Computed values

4H-SiC (space group P63mc), Be on Si's site next to Ga on Si's site, in its lowest form at each charge; HSE06 (remark: the spin is unsure; the pair may not be bound; not checked against measurements); double acceptor level (-/2-) above Ev 1.00 eV; pressure coefficient of ε(-1/-2) − EV 3 meV/GPa; pressure coefficient of EC − ε(-1/-2) 0 meV/GPa